Computed values

formula & symmetry & system & theory & remark & result \\
\hline
CsC2N5 & C2/c & interstitial K & r2SCAN & - & E_b of one added K atom -0.10 eV; insertion voltage for a single K atom -0.10 V; relaxation volume Ω_rel of an interstitial potassium atom 38.0 Å3; change in the cell's net magnetic moment due to a single potassium interstitial 1 μ_B \\
MgAl6O10 & Cm & interstitial potassium atom & r2SCAN & may include the filling of a band & E_b of one added K atom -5.25 eV; insertion voltage for a single K atom -5.25 V \\
Mg2TeSe & R3m & interstitial potassium atom & r2SCAN+rVV10 & may include the filling of a band, with the framework broken & E_b of one added K atom -1.39 eV \\
GaN & - & interstitial potassium atom & r2SCAN & - & E_b of one added K atom -9.39 eV; insertion voltage for a single K atom -9.39 V; relaxation volume Ω_rel of an interstitial potassium atom 27.0 Å3; change in the cell's net magnetic moment due to a single potassium interstitial 0.00 μ_B \\
n = 3 Ruddlesden–Popper Sr4Ti3O10 & - & interstitial potassium atom & r2SCAN & may include the filling of a band & E_b of one added K atom -2.90 eV; insertion voltage for a single K atom -2.90 V \\